Computed values

With DFT-r2SCAN, we obtain for trigonal Tl2Se (No. 164) (on the lattice of In2Se) a ⟨dNN⟩ of 2.933 Å and an average Tl-site bond length (6 nearest neighbors) of 3.081 Å. With rVV10, we obtain for GeH3F (P21/c) (remark: doubtful) an orientationally averaged effective hole mass (harmonic average) of 6.511 m0. With DFT-HSE06, we obtain for MgLa2GeO6 (R-3) (-2% biaxial strain in the (0001) plane) (remark: doubtful) an orientationally averaged effective hole mass (harmonic average) of 1.630 m0. Calculations on rhombohedral Ga7P4Sb3 (No. 160) (-1.5% biaxial strain in the (11-20) plane) with PET-OMat-S (machine-learned potential) yield an energy difference ΔE with respect to the unstrained lattice of 4.335 meV atom⁻¹ and a mean biaxial stress (tension positive) of -1.898 GPa. Calculations on monoclinic Ni3Pd3Sn2 (No. 11) (+1.5% shear strain between [001] and [010]) with vdW-DF2 yield a theoretical band-gap energy of 0.00 eV. Calculations on Co2AlCu (P4mm) with PET-OMat-S (machine-learned potential) yield a Hill-averaged shear modulus GH of 57.34 GPa, a polycrystalline Young's modulus (Hill) of 153.2 GPa, a C11 of 202.4 GPa, a C12 of 118.2 GPa, a C13 of 149.1 GPa and a C33 of 163.4 GPa. With PET-OMat-S (machine-learned potential), we obtain for orthorhombic RuCo3Ni2 (No. 38) a heat of formation of 0.08 eV atom⁻¹. Calculations on tetragonal Mn2CoPd9 (No. 139) (I4/mmm order with 67% unlike pairs) with DFT-PBEsol yield a volume per atom of 14.1 Å^3/atom. With AM05, we obtain for cubic Ti2Ir6B (No. 225) an electronic density of states near the Fermi level (within about 0.2 eV) of 0.361 states/eV per atom. Calculations on monoclinic Fe3Sn4 (No. 12) (at 4.5 GPa) with DFT-PBEsol yield a volume per atom of 17.2 Å^3/atom. With DFT-HSE06, we obtain for cubic CaSiS3 (No. 221) an electronic density of states near the Fermi level (within about 0.2 eV) of 0.310 states/eV per atom, a Hill-averaged shear modulus GH of 45.90 GPa, a polycrystalline Young's modulus (Hill) of 115.9 GPa, a C11 of 135.5 GPa, a C12 of 54.41 GPa and a C44 of 49.86 GPa. Calculations on tetragonal Ta2V2HfCr7Mo4 (No. 121) with SevenNet-l3i5 (machine-learned potential) yield a Hill-averaged shear modulus GH of 44.24 GPa, a polycrystalline Young's modulus (Hill) of 124.6 GPa, a C11 of 281.2 GPa, a C12 of 198.8 GPa, a C13 of 196.5 GPa and a C33 of 295.4 GPa.